{"formula": "monoclinic HfO2", "case": "oxygen–hafnium divacancy, on the O site with 3 Hf neighbours at a mean 2.08 Å, net spin 0 μB at charge -2 and 1 μB at charge -3, in a metastable form at charge -2", "xc": "hybrid DFT (HSE06)", "remark": "such barriers missed their lab check, and real ones can be far lower", "classical barrier for electron capture at charge state -2 (configuration-coordinate diagram) [eV]": 0.04, "activation barrier for capture of an electron at charge -2, Marcus model [eV]": 0.04}
{"formula": "perovskite SrZrO3 supercell of 8 formula units with 2 O replaced by N and another 1 O removed", "case": "lowest arrangement found, stress-free, space group P1, pseudocubic axes a ≤ b ≤ c, single domain at 0 K and fixed strain", "xc": "DFT-PBEsol", "remark": "the same calculation in r2SCAN+rVV10 missed its lab check; the cell is polar, so this may be a frozen ferroelectric's response", "average static dielectric constant": 37.2, "static relative permittivity along the a axis": 37.3, "b-axis static dielectric constant": 38.2, "static permittivity parallel to the c axis": 36.0}
{"formula": "bare (10-10) face of AlN", "case": "C atom (bonded to 2 H, C and Ga, and to Al of the surface) of intact adsorbed GaEt3, coverage 1.08 per nm²", "xc": "r2SCAN ΔSCF on r2SCAN+rVV10 geometries", "remark": "its lab check passed, but had no case like this; at best metastable, as a reacted form is lower", "C 1s binding energy (referenced to the vacuum level of the adsorbate-free surface, calibrated to one measured line) [eV]": 289.05}
{"formula": "NbB2", "sg": "P6/mmm", "case": "iridium interstitial", "xc": "optB86b-vdW on r2SCAN geometries", "remark": "not checked against measurements; it pushes an atom of B off its site", "heat of solution of Ir from bulk iridium [eV]": 6.39}
{"formula": "Zn substituting for Hf near the a-HfO2/a-InGa3Zn2O8 interface", "case": "0.9 Å into the amorphous HfO2 from interface 2, at a site bonded to 6 O", "xc": "hybrid DFT (HSE06)", "remark": "one site in one model", "net spin magnetic moment in charge state -2 [Bohr magnetons]": 0.00, "shortest bond length of the Zn atom, to O, charge state -2 [Å]": 1.930, "net atomic charge on the Zn atom from IAO population analysis, charge state -2 [e]": 1.53}
{"formula": "dissociation of adsorbed SiH4 into adsorbed SiH3 and H on the Cl-covered, Si-terminated Mo3Si(110) surface (8.9 Cl nm⁻²)", "case": "1.35 nm² cell", "xc": "optB88-vdW//rev-vdW-DF2", "remark": "not checked against measurements; the layer rearranges into a higher form than its reference, and a lower one may exist", "energy of reaction with all species adsorbed separately [eV]": 0.77}
{"formula": "a free-standing (111) film of 6 cation layers cut from polar orthorhombic (Pca21) ZrO2", "case": "polar axis c, with 1 × (OH⁻ added on the positive face and H⁺ added on the negative face), doped with 1 Ti for Zr per 46 Å² cell, dopants in the middle layers", "xc": "r2SCAN on r2SCAN+rVV10 geometries", "remark": "not checked against measurements; sensitive to the arrangement of H; its sign can depend on which middle layer the dopants took", "Δ[E_vac(+P face) − E_vac(−P face)] on doping [eV]": 0.00}
{"formula": "a-Al2O3 on a-In3GaZn2O8", "case": "O atom (bonded to 1 Zn at 1.84 Å, 1 Ga at 1.86 Å and 1 In at 2.17 Å; 3.8 Å from the defect's centre; 1.8 Å into the amorphous In3GaZn2O8 from the interface) at an In vacancy with added 2 H (charge -1; 2.0 Å into the amorphous In3GaZn2O8 from the interface) in a stack", "xc": "r2SCAN ΔSCF on HSE06 geometries", "remark": "atoms' shifts narrowly missed their lab check; one small model of the interface", "O 1s BE shift (reference: mean peak position inside the amorphous In3GaZn2O8, defect absent) [eV]": -0.70}
{"formula": "Li and Ta co-doped wurtzite GaN (8.33% and 8.33% of cation sites, respectively)", "case": "stress-free, one quasi-random Ga40Li4Ta4N48 cell, uniform polarization reversal through the layered hexagonal structure", "xc": "DFT (LDA)", "remark": "not checked against measurements", "transition-state energy for polarization switching, relative to the initial polar state [meV per formula unit]": 261.1, "relative energy of the reversed state (initial state = 0, dopants not redistributed) [meV per formula unit]": -6.8, "spontaneous polarization P_s (half the switched charge along c) [μC/cm²]": 124.6}
{"formula": "a free-standing (001) film of 6 cation layers cut from antipolar orthorhombic (Pbca) Hf0.5Zr0.5O2", "case": "indexed on a 10.0 × 5.2 × 5.1 Å cell, Hf and Zr in alternate planes, bare, doped with 2 Y for Hf and 1 O vacancy per 53 Å² cell, dopants in the second cation layer", "xc": "r2SCAN+rVV10", "remark": "not checked against measurements; includes a lasting rearrangement of the host", "average effective coordination number (ECN) of yttrium atoms": 7.8, "⟨d_bond⟩ of Y [Å]": 2.367, "average net Bader charge per Y atom [e]": 2.25, "shortest Y–Y distance [Å]": 4.50, "distance from the O vacancy to the nearest Y atom [Å]": 1.37, "mean bond-vector change far from the dopant atoms [Å]": 0.03}
{"formula": "α-quartz SiO2", "sg": "P3221", "case": "P on Si's site next to Zr on Si's site, in its lowest form at each charge", "xc": "hybrid DFT (HSE06)", "remark": "not checked against measurements", "minimum principal component of the elastic dipole tensor, charge state +1, Fermi level at the valence band maximum (positive for expansion) [eV]": -4.1, "median eigenvalue of P_ij for q = +1 and E_F = E_v (positive = lattice expansion) [eV]": 2.9, "largest principal value of the elastic dipole tensor in charge state +1 with the Fermi level at the VBM (positive for lattice expansion) [eV]": 9.1}
{"formula": "monolayer WS2 with an adsorbed Re_3 cluster", "case": "lowest form found, unreacted with the surface", "xc": "rev-vdW-DF2", "remark": "the same calculation in r2SCAN+rVV10 missed its lab check; rests on an intact structure that is metastable against reacting with the surface", "per-atom energy with the bulk metal as zero [eV]": 4.16, "average binding energy per atom of the supported cluster, free-atom reference (positive = bound) [eV]": 3.93}
{"formula": "NH2/NH3-terminated GaN(0001) (3:1, one ligand on every top Ga) after HCl adsorption at 3.8 nm⁻²", "case": "1.05 nm² cell", "xc": "r2SCAN+rVV10", "remark": "a rebuilt layer, which a real surface needn't reach; from a provisional projection; the polar slab has an unscreened field", "mean ICOHP in the starting surface of the nitrogen–gallium back bonds that remain intact, surface N subsequently bonded to 1 added H [eV]": -5.76, "mean ICOHP of the intact N–Ga back bonds after modification, for surface N bonded to 1 added H [eV]": -5.62}
{"formula": "gas-phase dissociative ionization e⁻ + MnCp(CO)2(CNMe) → MnCp(CO)2⁺ + CNMe + 2 e⁻", "case": "CNMe: methyl isocyanide", "xc": "ωB97M-V//ωB97X-D3(BJ)", "remark": "far from the other functionals; the double hybrid and the other functionals disagree; a ground state's spin is unsure", "thermodynamic threshold (T = 0 K) [eV]": 8.35}
{"formula": "polar orthorhombic (Pca21) HfO2 with La on 3.12% of the cation sites and H on 1.56% of the anion sites", "case": "stress-free, one quasi-random Hf31LaO63H cell, uniform polarization reversal with the polar and spacer layers swapping roles", "xc": "DFT (r2SCAN)", "remark": "not checked against measurements; another path to the same state is lower", "transition-state energy for polarization switching, relative to the initial polar state [meV per formula unit]": 65.0}
{"formula": "reaction HI* → H* + I* on Mo(110) precovered with 1.7 PhEt per nm²", "case": "1.75 nm² cell, PhEt: ethylbenzene", "xc": "harmonic transition-state theory on optB88-vdW//rev-vdW-DF2", "remark": "the same calculation in rev-vdW-DF2 missed its lab check on clean surfaces' barriers; the search may have missed a lower arrangement of the layer; any barrier to entering the layer is left out; the saddle is mainly another motion than the bond's breaking", "log10(reaction probability per collision from the gas) at 300 °C, site blocking by the layer ignored": 0.0}
{"formula": "Ni3Si", "sg": "Pm-3m", "case": "phosphorus interstitial, most stable site, P next to 6 Ni and 2 Si", "xc": "DFT (r2SCAN)", "lowest of the three local vibrational mode energies of P (host atoms fixed) [meV]": 42, "P vibrational energy ħω (middle of three modes, frozen host lattice) [meV]": 49, "highest of the three localised-mode energies of phosphorus (frozen host) [meV]": 63}
{"formula": "c-BN", "case": "aluminum interstitial, charge +1, no free-carrier scattering, 1e20 defects/cm³", "xc": "PBEsol (partly with r2SCAN force constants) + T-matrix and Boltzmann transport", "remark": "the same calculation in r2SCAN missed its lab check on dopants that give free carriers; the defect's scattering is probably a little low; from a small supercell, whose images affect the defect strongly", "κ_L at 200 K [W/(m·K)]": 309, "κ_L at 400 K [W/(m·K)]": 205, "κ_L at 600 K [W/(m·K)]": 187}
{"formula": "PtF6·CH3CH(CH3)OH adduct preceding gas-phase protolysis to Pt(CH3CH(CH3)O)F5 and HF", "case": "triplet", "xc": "ωB97X-D3(BJ)", "Pt–F distance (bond broken in the reaction) [Å]": 2.02, "Mayer bond order of the Pt–F bond broken in the reaction": 0.44, "H–O distance (bond broken in the reaction) [Å]": 1.17, "Mayer bond order of the H–O bond broken in the reaction": 0.57, "Pt-O bond distance (bond that forms during the reaction) [Å]": 3.67, "MBO(Pt–O) for the bond formed during the reaction": 0.00}
{"formula": "beta-Ga2O3", "sg": "C2/m", "case": "zinc incorporated on the gallium sublattice neighboring fluorine incorporated on the oxygen sublattice, charge +1, spin 1/2, on the Ga site with 4 O at a mean 1.84 Å and the O site with 3 Ga at a mean 1.91 Å, about C1 symmetry, nucleus: O with 3 Ga at 1.88 to 2.04 Å, 2.39 Å from the atom with the most spin", "xc": "PBEsol on HSE06 geometries", "¹⁷O A_iso [MHz]": -34.9, "anisotropic part b of the ¹⁷O hyperfine interaction (A∥ = a_iso + 2b) [MHz]": -43.7, "nuclear quadrupole coupling constant of ¹⁷O [MHz]": 0.69, "∫(ρ↑ − ρ↓) dV over the atom's Voronoi cell [electrons]": 0.277}
{"formula": "Mn substituting for Co at the coincidence interface of B20 CoSi(001) with Ti-terminated TiN(111)", "case": "one solute atom per 1.15 nm², matched at 6:15 surface cells, rotated by 0°, TiN strained by 1.5% and -2.4%", "xc": "RPBE", "remark": "the same calculation in r2SCAN missed its lab check; an idealized interface, with no sites tried inside the TiN; the interface was relaxed in a higher electronic state; the conductor would break within itself first", "Rice-Wang change in work of separation per solute atom, solute on the TiN fracture surface (negative if embrittling) [eV]": 1.79}
{"formula": "Al(C2H5)2I* splitting into Al(C2H5)I* and C2H5* on the (110) facet of D0₂₃-ZrAl3, Al-terminated", "xc": "harmonic transition-state theory on RPBE//rev-vdW-DF2", "remark": "no saddle, as the path falls straight to the products; a reactant or product has no intact minimum; further bonds break past the saddle", "log10 of the backward rate constant in site⁻¹ s⁻¹ at 300 °C and unit coverages": 9.1}
{"formula": "adsorbate-free Ir(111)", "case": "band of the C-O stretch of CO bonded to three Ir (one mode per cell) at the reacting site after the step CoCp(CO)2 → Co(C5H5)(CO)* + CO*, 1.0 nm² cell", "xc": "DFT-PBEsol", "remark": "not checked against measurements; the product may have lower forms", "I_IR per cell (E ⊥ surface) [km/mol]": 38}
{"formula": "V_O–F complex near the a-Hf0.5Zr0.5O2/a-SiO2 interface", "case": "0.3 Å into the amorphous Hf0.5Zr0.5O2 from interface 1", "xc": "hybrid DFT (HSE06)", "remark": "one site in one model; a lower structure may be missing; not checked against measurements", "binding energy versus interstitial F 4.8 Å into amorphous SiO2, positive if bound, p-type limit with E_F at the a-Hf0.5Zr0.5O2 VBM [eV]": 3.46, "E_B, positive when bound, relative to interstitial F 4.8 Å deep in amorphous SiO2, E_F at the centre of the amorphous Hf0.5Zr0.5O2 gap [eV]": 3.46}
{"formula": "a free-standing (001) film of 6 cation layers cut from monoclinic (P21/c) HfO2", "case": "2×1 cell, bare, doped with 2 Al for Hf and 1 O vacancy per 53 Å² cell, dopants in the second cation layer", "xc": "r2SCAN+rVV10", "remark": "not checked against measurements", "dissolution energy of α-Al₂O₃ in the host, with monoclinic HfO2 expelled [eV per Al]": 0.853, "change in E_vac(dopant side) − E_vac(far side) due to doping [eV]": 0.59}
{"formula": "Sn–O bond cleavage in SnF3-OSn(OH)3 (a cluster model of SnO2) by HF together with H3O⁺ in aqueous solution", "case": "3 further explicit waters, etchant at 1 mol/L, its parts already together, a path on which the metal first binds the new group", "xc": "LC-ωPBE-D3(BJ)/SMD//B3LYP-D4", "remark": "this method missed its lab check; includes the metal's uptake of water; the metal may hold too few waters; forms with a further bridge, which can be much lower, were left out", "complexation free energy at 25 °C (reactant complex minus separated reactants) [kJ/mol]": -165.6, "relative Gibbs energy of TS1 (Sn-F bond forming and H transfer, 25 °C, separated reactants taken as zero) [kJ/mol]": -102.8, "ΔG(INT) relative to isolated reactants (bond unbroken, new metal-bound group other than H₂O, T = 25 °C) [kJ/mol]": -189.4, "ΔG_TS2 relative to the free reactants (Sn-O breaking, T = 25 °C) [kJ/mol]": -121.5}
{"formula": "tetragonal SrTiO3(001) with a SrO top layer, initially bare, after 14.9 HF per nm² are adsorbed", "case": "1.21 nm² cell", "xc": "r2SCAN+rVV10", "remark": "a rebuilt layer, which a real surface needn't reach; from a provisional projection", "mean F-Ti ICOHP (added F bonded to 2 Sr and 1 Ti, with at least one of those over 0.6 Å above it) [eV]": -3.25, "mean F-Ti bond order ICOBI (added F bonded to 2 Sr and 1 Ti, with at least one of those over 0.6 Å above it)": 0.38, "mean F-Sr ICOHP (added F bonded to 2 Sr and 1 Ti, with at least one of those over 0.6 Å above it) [eV]": -0.63, "mean F-Sr bond order ICOBI (added F bonded to 2 Sr and 1 Ti, with at least one of those over 0.6 Å above it)": 0.06}
{"formula": "Re on Sn's site in free-standing monolayer 1T-SnS2", "xc": "dielectric-dependent range-separated hybrid r2SCAN", "remark": "such values missed their lab check", "(+/0) donor level above the valence band [eV]": 0.84, "donor ionization energy (+/0) [eV]": 2.74, "(+1/0) charge transition level relative to the vacuum level [eV]": -7.18, "acceptor ionization energy (0/-) [eV]": 2.61, "(0/-) acceptor level below the conduction band [eV]": 0.97, "(0/-1) charge transition level relative to the vacuum level [eV]": -5.41}
{"formula": "gas-phase proton-transfer reaction MoF5 + CH3OH → Mo(CH3O)F4 + HF", "xc": "ωB97X-D3(BJ)", "reaction entropy change ΔS at 298 K and a pressure of 1 bar [J/(mol K)]": -21.4, "ZPE contribution to the enthalpy of reaction [kJ/mol]": -4.6}
{"formula": "amorphous In-Zn oxide (In:Zn = 5:1)", "case": "O atom (bonded to 3 In and 1 Zn at 2.00 to 2.43 Å), defect-free, quenched sample 4", "xc": "LAK on r2SCAN geometries", "remark": "such values missed their lab check; a learned potential made the glass", "C_Q (e²qQ/h) of ¹⁷O [MHz]": 5.16}
{"formula": "gaseous SbH(tBu)2⁻", "case": "doublet, anion of: bis(tert-butyl)hydridoantimony", "xc": "ωB97X-D3(BJ)", "remark": "the ion is at best metastable", "zero point energy (ZPE) [eV]": 6.702}
{"formula": "MoP", "sg": "P-6m2", "case": "Ag migration by the vacancy mechanism, on Mo's site, paired with a vacancy of Mo", "xc": "optB86b-vdW on r2SCAN geometries", "remark": "not checked against measurements; a structure wasn't relaxed in its final electronic state", "binding energy of the solute–vacancy pair (positive values mean binding) [eV]": 0.24}